Computed values

- bulk ZrF4 in C2/c, etch reaction ZrF4(s) + 2 NH3(g) → ZrF2(NH2)2(g) + 2 HF(g): ωB97M-V//r2SCAN+rVV10 (remark: only r2SCAN+rVV10 has a lab check's verdict) overall reaction energy per atom removed 5.09 eV
- bulk solid MgF₂ in P42/mnm, etch reaction MgF2(s) + Hhfac(g) → MgF(hfac)(g) + HF(g): RPBE//r2SCAN+rVV10 (remark: only r2SCAN+rVV10 has a lab check's verdict) overall reaction energy per atom removed 2.31 eV
- bulk solid Y₂O₃ in Ia-3, etch reaction 1/2 Y2O3(s) + 3 Hacac(g) → Y(acac)3(g) + 1.5 H2O(g): ωB97M-V//r2SCAN+rVV10 (remark: only r2SCAN+rVV10 has a lab check's verdict) overall reaction energy per atom removed -0.39 eV
- bulk HfF4 in C2/c, etch reaction HfF4(s) + 4 Hacac(g) → Hf(acac)4(g) + 4 HF(g): HSE06-D3(BJ)//r2SCAN+rVV10 (remark: only r2SCAN+rVV10 has a lab check's verdict) overall reaction energy per atom removed 2.44 eV